DFT results

Compound	Symmetry	System	Theory	Volume [Å³ per atom]
Cu2ZnSiS2Te2	C2, no. 5	under biaxial strain of -1.5% in the (001) plane	SCAN+rVV10	21.1
MgZn2S2Se	Imm2, no. 44	-	DFT-r2SCAN	21.6
NaInSiO4	I-4, no. 82	-	DFT-r2SCAN	15.1
Y3RhAl3Ge2	P-62m, no. 189	-	AM05	19.2